First-principles data

Compound  System  Theory  Remark  Result
interstitial B at the metastable form of the coincidence interface of C54 TiSi2(001) with N-terminated wurtzite AlN(000-1)  area per solute 0.79 nm², commensurate at 4:9 surface cells, twist angle of 0.1°, in-plane strains of 2.5% and 1.9% in AlN, lattice axes labelled a < b < c  r2SCAN  this method missed its lab check; an idealized interface, with no sites tried inside the AlN; the clean interface may be only metastable; may not be fully relaxed; the conductor would break within itself first; the fracture surfaces are metastable; includes a transfer of charge that parted faces wouldn't have  change in ideal work of separation per segregant atom, Rice-Wang thermodynamic model, segregant on the AlN fracture surface (negative if embrittling) -2.73 eV; W_sep(segregated) − W_sep(clean) per unit area, solute on the AlN fracture surface -0.56 J m⁻²
W substituting for Si at the coincidence interface of Si-terminated CoSi2(111) with Ru(0001)  one solute atom per 0.86 nm², matched at 7:13 surface cells, rotated by 5.2°, Ru strained by 2% and 2%  RPBE  the same calculation in r2SCAN missed its lab check; an idealized interface, with no sites tried inside the Ru; the conductor would break within itself first  effect of solute on work of separation, per solute atom, Rice-Wang (positive = cohesion-enhancing, negative = embrittling), Ru-side fracture surface carrying the solute 2.34 eV
fcc Rh Σ9 (221)[1-10] symmetrical tilt grain boundary with Zn impurity  one segregated atom for every 0.87 nm² of boundary  r2SCAN  only its sign was checked against measurements; the host has moments that may be an artifact  Rice-Wang embrittlement energy per solute atom, signed negative for embrittlers and positive for cohesion enhancers, solute not redistributed after cleavage -0.42 eV; work of separation with solute minus that without, per area (solute not moved to another surface site after cleavage) -0.08 J m⁻²
Ru at the coincidence interface of Rh(111) with TiN(001)  one solute atom per 1.00 nm², matched at 16:11 surface cells, rotated by 4.3°, TiN strained by 2.4% and -0.8%  RPBE  the same calculation in r2SCAN missed its lab check; an idealized interface, with no sites tried inside the TiN  change in ideal work of separation per segregant atom, Rice-Wang thermodynamic model, segregant on the TiN fracture surface (negative if embrittling) 2.83 eV
Ti substitution for Hf at the (110) twin boundary in m-HfO2  charge state q = 0, one solute per 1.15 nm² of boundary  r2SCAN  not checked against measurements; the cut leaves faces that lie above the crystal's plain ones  Δ(2γ_int) per solute atom in the Rice-Wang model, solute at its most stable site on either fracture surface (negative = embrittling) -0.47 eV; change in work of separation per unit area (solute at its most stable site on either fracture surface) -0.07 J m⁻²; free surface segregation energy E_seg (bulk HfO2 substitutional reference, solute in its lowest-energy site on either fracture surface, exothermic negative) -0.83 eV
Mg dopant at the coincident-lattice interphase boundary between Ir(111) and body-centred cubic Ta(110)  Γ = 1/0.77 atoms/nm², 6:5 interface supercell, twisted by 19.5°, Ta lattice strained 0.8% and -1.3%  PBEsol  the same calculation in r2SCAN missed its lab check; an idealized interface, with no sites tried inside the Ta; the conductor would break within itself first  effect of solute on work of separation, per solute atom, Rice-Wang (positive = cohesion-enhancing, negative = embrittling), Ir-side fracture surface carrying the solute -0.80 eV
P on the Si site at the tetragonal MoSi2(110)/O-terminated α-quartz SiO2(0001) coincidence interface  1.59 nm² of interface per solute atom, surface cell ratio 9:7, relative rotation 19°, residual SiO2 strain 4.4% / 4%  PBEsol  the same calculation in r2SCAN missed its lab check; an idealized interface, with no sites tried inside the SiO2; the partner has distorted; the conductor would break within itself first; the fracture surfaces are metastable; the bare oxygen-rich face may have a lower form  change in ideal work of separation per segregant atom, Rice-Wang thermodynamic model, segregant on the MoSi2 fracture surface (negative if embrittling) -1.12 eV
Mo impurity in the Σ27 (115)/[1-10] symmetrical tilt grain boundary of fcc Cu  one segregated atom for every 1.00 nm² of boundary  PBEsol  only its sign in r2SCAN was checked against measurements  Δ(2γ_int) per solute atom in the Rice-Wang model, solute at its most stable site on either fracture surface (negative = embrittling) 0.25 eV
Sb at the coincidence interface of Cu(111) with Ti-terminated TiN(111)  one solute atom per 0.66 nm², matched at 4:3 surface cells, rotated by 30°, TiN strained by -2.4% and -2.4%  r2SCAN  this method missed its lab check; an idealized interface, with no sites tried inside the TiN; the conductor would break within itself first  effect of solute on work of separation, per solute atom, Rice-Wang (positive = cohesion-enhancing, negative = embrittling), Cu-side fracture surface carrying the solute -1.42 eV; solute-induced change in work of separation, with the solute on the Cu side after fracture -0.34 J m⁻²
tungsten substituting for copper at the coincidence interface of Al-terminated θ-phase CuAl2(001) with TiN(001)  0.72 nm² of interface per solute atom, surface cell ratio 1:4, relative rotation 0°, residual TiN strain 0.3% / 0.3%  r2SCAN  this method missed its lab check; an idealized interface, with no sites tried inside the TiN; may depend strongly on the coverage  change in ideal work of separation per segregant atom, Rice-Wang thermodynamic model, segregant on the CuAl2 fracture surface (negative if embrittling) 0.55 eV; W_sep(segregated) − W_sep(clean) per unit area, solute on the CuAl2 fracture surface 0.12 J m⁻²
TaN (WC-type), (10-11) twin boundary, Si on Ta site  one segregated atom for every 0.90 nm² of boundary  RPBE  not checked against measurements  Rice-Wang embrittlement energy per solute atom, signed negative for embrittlers and positive for cohesion enhancers, solute not redistributed after cleavage -2.16 eV
Cu_Si at the coincidence interface of Pnma NiSi(010) and WC-type TaN(0001) terminated by Ta  1.42 nm² of interface per solute atom, surface cell ratio 5:19, relative rotation 7.4°, residual TaN strain 3.5% / -3%  RPBE  the same calculation in r2SCAN missed its lab check; an idealized interface, with no sites tried inside the TaN; the conductor would break within itself first  change in ideal work of separation per segregant atom, Rice-Wang thermodynamic model, segregant on the TaN fracture surface (negative if embrittling) -0.07 eV
interstitial O at the metastable form of the Σ5 (310)[001] symmetric tilt grain boundary in θ-CuAl2  one segregated atom for every 0.91 nm² of boundary  PBEsol  not checked against measurements; a lower structure may exist; the fracture surfaces are metastable  Δ(2γ_int) per solute atom in the Rice-Wang model, solute at its most stable site on either fracture surface (negative = embrittling) -0.25 eV
Ir(111)/double-layer graphene coincidence interface containing Ti  one solute atom in 0.83 nm², cells matched 13:16 at the surfaces, in-plane twist 13.9°, graphene strains -0.5% and -0.5%  RPBE+D4  the same calculation in r2SCAN missed its lab check; an idealized interface, with no sites tried inside the graphene  Rice-Wang strengthening potency per solute atom for solute remaining on graphene after fracture (negative for an embrittler) 6.79 eV
Sb at the Σ9 (221)[1-10] symmetric tilt grain boundary in bcc Mo  one solute atom per 0.89 nm²  RPBE  only its sign in r2SCAN was checked against measurements  Rice-Wang embrittlement energy per solute atom, signed negative for embrittlers and positive for cohesion enhancers, solute not redistributed after cleavage -1.48 eV
Cu in place of an interfacial Ni atom in the NiAl(110)/Ru(0001) coincidence cell  Γ = 1/0.93 atoms/nm², 8:15 interface supercell, twisted by 30°, Ru lattice strained -0.2% and -2.2%  PBEsol  the same calculation in r2SCAN missed its lab check; an idealized interface, with no sites tried inside the Ru; the conductor would break within itself first  change in ideal work of separation per segregant atom, Rice-Wang thermodynamic model, segregant on the NiAl fracture surface (negative if embrittling) -0.02 eV
germanium at the [1-10] tilt Σ11 (113) symmetric coincidence-site-lattice grain boundary in FCC Ir  one segregated atom for every 0.86 nm² of boundary  RPBE  only its sign in r2SCAN was checked against measurements  Δ(2γ_int) per solute atom in the Rice-Wang model, solute at its most stable site on either fracture surface (negative = embrittling) -1.96 eV
Zn impurity at the Σ9 (114)[1-10] symmetric tilt grain boundary in body-centered cubic W  one segregated atom for every 0.85 nm² of boundary  RPBE  only its sign in r2SCAN was checked against measurements  Δ(2γ_int) per solute atom in the Rice-Wang model, solute at its most stable site on either fracture surface (negative = embrittling) -1.67 eV
sigma-5 (310)[001] symmetric tilt grain boundary in fcc Au with C impurity  one segregated atom for every 0.54 nm² of boundary  r2SCAN  only its sign was checked against measurements; may depend strongly on the coverage  Δ(2γ_int) per solute atom in the Rice-Wang model, solute at its most stable site on either fracture surface (negative = embrittling) -0.46 eV; change in work of separation per unit area (solute at its most stable site on either fracture surface) -0.14 J m⁻²
Ru substituting for Si at the Σ5 (310)[001] symmetric tilt grain boundary in fluorite CoSi2  one solute atom per 0.89 nm²  RPBE  not checked against measurements; the host has moments that may be an artifact; the fracture surfaces are metastable  Δ(2γ_int) per solute atom in the Rice-Wang model, solute at its most stable site on either fracture surface (negative = embrittling) -0.90 eV
Al at the Mo(110)/TaN(0001) coincidence interface with N-terminated WC-type TaN  1.05 nm² of interface per solute atom, surface cell ratio 15:14, relative rotation 0.4°, residual TaN strain 1.4% / -0.7%  PBEsol  the same calculation in r2SCAN missed its lab check; an idealized interface, with no sites tried inside the TaN; the fracture surfaces are metastable  change in ideal work of separation per segregant atom, Rice-Wang thermodynamic model, segregant on the TaN fracture surface (negative if embrittling) -1.35 eV
Rh(111)/double-layer graphene coincidence interface containing Mn  one solute atom in 0.81 nm², cells matched 13:16 at the surfaces, in-plane twist 13.9°, graphene strains -1.6% and -1.6%  r2SCAN+rVV10  the same calculation in r2SCAN missed its lab check; an idealized interface, with no sites tried inside the graphene; the host has moments that may be an artifact  effect of solute on work of separation, per solute atom, Rice-Wang (positive = cohesion-enhancing, negative = embrittling), Rh-side fracture surface carrying the solute -0.03 eV; solute-induced change in work of separation, with the solute on the Rh side after fracture -0.01 J m⁻²
Ru_Al substitution at the CSL Σ3 (112)[1-10] symmetric tilt boundary in Al3Sc with the L1_2 structure  one segregated atom for every 1.64 nm² of boundary  PBEsol  not checked against measurements; the cut leaves faces that lie above the crystal's plain ones  Rice-Wang embrittlement energy per solute atom, signed negative for embrittlers and positive for cohesion enhancers, solute not redistributed after cleavage 1.41 eV
nickel at the coincidence-lattice interface of molybdenum (110) with the nitrogen-terminated (111) face of TiN  0.98 nm² of interface per solute atom, surface cell ratio 14:13, relative rotation 0.8°, residual TiN strain 0.2% / -2.7%  PBEsol  the same calculation in r2SCAN missed its lab check; an idealized interface, with no sites tried inside the TiN; the fracture surfaces are metastable  change in ideal work of separation per segregant atom, Rice-Wang thermodynamic model, segregant on the TiN fracture surface (negative if embrittling) -0.63 eV
Zn at the coincidence interface of Mo(110) with Ti(0001)  one solute atom per 1.05 nm², matched at 15:14 surface cells, rotated by 0.4°, Ti strained by 1.4% and -0.6%  PBEsol  the same calculation in r2SCAN missed its lab check; an idealized interface, with no sites tried inside the Ti; the partner has distorted; may depend strongly on the coverage  effect of solute on work of separation, per solute atom, Rice-Wang (positive = cohesion-enhancing, negative = embrittling), Mo-side fracture surface carrying the solute 0.33 eV
Cu in place of Si at the WSi2(110) (tetragonal) / TiN(111) (Ti-terminated) coincidence interface  0.71 nm² of interface per solute atom, surface cell ratio 4:9, relative rotation 0.2°, residual TiN strain 1.2% / 0.4%  PBEsol  the same calculation in r2SCAN missed its lab check; an idealized interface, with no sites tried inside the TiN; the conductor would break within itself first  change in ideal work of separation per segregant atom, Rice-Wang thermodynamic model, segregant on the TiN fracture surface (negative if embrittling) 0.83 eV
interstitial N at the coincidence interface of Si-terminated NiSi2(111) with O-terminated α-quartz SiO2(0001)  0.88 nm² of interface per solute atom, surface cell ratio 7:4, relative rotation 19.1°, residual SiO2 strain 2.4% / 2.4%  r2SCAN  this method missed its lab check; an idealized interface, with no sites tried inside the SiO2; the partner has distorted; may depend strongly on the coverage; the conductor would break within itself first; the bare oxygen-rich face may have a lower form  change in ideal work of separation per segregant atom, Rice-Wang thermodynamic model, segregant on the NiSi2 fracture surface (negative if embrittling) 0.27 eV; W_sep(segregated) − W_sep(clean) per unit area, solute on the NiSi2 fracture surface 0.05 J m⁻²
fluorine at the coincidence-lattice interface of ruthenium (0001) with the nitrogen-terminated (111) face of TiN  1.01 nm² of interface per solute atom, surface cell ratio 16:13, relative rotation 13.9°, residual TiN strain 0.3% / 0.3%  r2SCAN  this method missed its lab check; an idealized interface, with no sites tried inside the TiN  change in ideal work of separation per segregant atom, Rice-Wang thermodynamic model, segregant on the TiN fracture surface (negative if embrittling) -3.41 eV; W_sep(segregated) − W_sep(clean) per unit area, solute on the TiN fracture surface -0.54 J m⁻²
W-for-Ti substitutional defect at the coincidence heterointerface between C54 TiSi2(001) and Ta-terminated WC-type TaN(0001)  area per solute 1.38 nm², commensurate at 7:19 surface cells, twist angle of 4.2°, in-plane strains of -1.2% and -1.8% in TaN, lattice axes labelled a < b < c  PBEsol  the same calculation in r2SCAN missed its lab check; an idealized interface, with no sites tried inside the TaN; the conductor would break within itself first  change in ideal work of separation per segregant atom, Rice-Wang thermodynamic model, segregant on the TiSi2 fracture surface (negative if embrittling) 0.28 eV
tin at the (0001)/(0001) ruthenium–titanium coincidence interface  Γ = 1/1.01 atoms/nm², 16:13 interface supercell, twisted by 13.9°, Ti lattice strained 2.2% and 2.2%  PBEsol  the same calculation in r2SCAN missed its lab check; an idealized interface, with no sites tried inside the Ti; the conductor would break within itself first  effect of solute on work of separation, per solute atom, Rice-Wang (positive = cohesion-enhancing, negative = embrittling), Ru-side fracture surface carrying the solute -1.87 eV
Sn at the coincidence interface of Cu(111) with W(110)  one solute atom per 1.11 nm², matched at 10:8 surface cells, rotated by 5.3°, W strained by -0.3% and -2.3%  RPBE  the same calculation in r2SCAN missed its lab check; an idealized interface, with no sites tried inside the W; the conductor would break within itself first  effect of solute on work of separation, per solute atom, Rice-Wang (positive = cohesion-enhancing, negative = embrittling), Cu-side fracture surface carrying the solute -0.86 eV
Mg at the Ru(0001)/Si-terminated 3C-SiC(111) coincidence interface  0.76 nm² of interface per solute atom, surface cell ratio 4:3, relative rotation 30°, residual SiC strain 1.4% / 1.4%  r2SCAN  this method missed its lab check; an idealized interface, with no sites tried inside the SiC  effect of solute on work of separation, per solute atom, Rice-Wang (positive = cohesion-enhancing, negative = embrittling), Ru-side fracture surface carrying the solute -0.54 eV; solute-induced change in work of separation, with the solute on the Ru side after fracture -0.11 J m⁻²